Computed values

## manganese hexafluorotitanate (space group Fm3̄m), (001) facet, 7.9 Å film
PBEsol+DMFT results
largest lasting moment of a d shell in the paramagnet: 4.910 μB
largest instantaneous moment of a d shell: 4.919 μB

## HfBa₂Se₄ (space group P2₁/m), tantalum substituting for hafnium (TaHf), 1 in 4
r2SCAN meta-GGA results
substitution energy: 2.44 eV